Mg2ZrV2O6 [Pnma] was studied in r²SCAN+U, where its magnetic moment equals 0.0 μB/atom. Sc2BiTe [P63/mmc] was studied in DFT-r2SCAN, where its density equals 6.68 g/cm³, its energy above competing phases equals 26 meV/atom, its cohesive energy equals 4.24 eV/atom and its states at Fermi level equals 0.66 per eV per atom. WMoO5 [I-42d] was studied in r²SCAN+rVV10, where its volume equals 13 Å³/atom. Within PBEsol-1/2 on O 2p, TlPb2BiO4 [Pmn21] (shells: O 2p) is found to have a band gap in PBEsol-1/2 on O 2p of 2.80 eV. TlSr4Hf12TaO32 [P-1] was studied in DFT-HSE06, where its magnetic moment equals 0.0 μB/atom. Within r²SCAN+rVV10, In2SnO4 [Pc] is found to have a theoretical least direct gap of 0.48 eV. Within DFT-r2SCAN, CrMn2SiC [Cmcm] is found to have a formation energy of -0.2 eV/atom. Within r²SCAN+rVV10, SiS2 [Pmc21] (no spin) is found to have a density of 2.36 g/cm³ and a cohesive energy of 4.36 eV/atom. When SiS2 (Ibam) is measured, the cohesive energy is 4.21 eV per atom (heats of formation). When SiS2 (orthorhombic, Ibam) is measured, the density is 2.02 g/cm³. Zn2Ni2O3(O2) [R-3m] was studied in r²SCAN+U, where its largest atomic moment equals 1.68 μB, its magnetisation equals 0.00 T and its lead of parallel spins over the best other order equals -52 meV per magnetic atom. Within DFT-r2SCAN, a (031)-oriented surface of Au3Ga4Al2 [Immm] is found to have a surface energy of 0.9 J/m2. NbMnP [Pnma] was studied in DFT-PBEsol, where its formation energy equals -0.9 eV/atom. Au2RuMoO6 [P-1] was studied in r²SCAN+U, where its largest atomic moment equals 1.35 μB, its magnetisation equals 0.00 T, its size of the spin polarisation at Fermi level equals 3 % and its lead of parallel spins over the best other order equals -170 meV per magnetic atom. Within DFT-r2SCAN, Pa2AlC2 [Cmcm] is found to have a formation energy of -0.4 eV/atom. A (010)-oriented surface of CsCuHfS3 [Cmcm] was studied in DFT-r2SCAN, where its surface energy equals 0.3 J/m2. 2H-carborundum was studied in diffusion Monte Carlo on cohesion (with LDA's fixed nodes, against r²SCAN+rVV10), where its correction by diffusion Monte Carlo to the cohesive energy equals -0.07 eV per atom. ZnMnCrTe3 [Imm2] was studied in r²SCAN+rVV10, where its formation energy equals -0.4 eV/atom. rhombohedral mercury titanate [R3c] was studied in r²SCANh, where its theoretical least direct gap equals 2.65 eV, its theoretical band gap with spin-orbit coupling equals 2.59 eV, its density equals 8.63 g/cm³ and its energy above competing phases equals 68 meV/atom. NbCr2P2 [P-3] was studied in DFT-r2SCAN, where its formation energy equals -0.2 eV/atom. A (30-31)-oriented surface of ScNi5 [P6/mmm] was studied in DFT-r2SCAN, where its work function equals 4.2 eV. Within r²SCAN+rVV10, WMo2O7 [Cc] is found to have a formation energy of -2.2 eV/atom. Within DFT-r2SCAN, Sr2Gd2O5 [Pbam] is found to have a formation energy of -3.4 eV/atom. CrVO3 [Ibca] was studied in r²SCAN+U, where its density equals 4.91 g/cm³ and its energy above competing phases equals 24 meV/atom. Within DFT-r2SCAN, Nb4Mn8Sn3Ge [Pm-3m] is found to have a density of 7.98 g/cm³, an energy above competing phases of 59 meV/atom, a cohesive energy of 4.19 eV/atom and a states at Fermi level of 0.39 per eV per atom. Ta5Ge [Pm] was studied in DFT-r2SCAN, where its theoretical band gap equals 0.0 eV.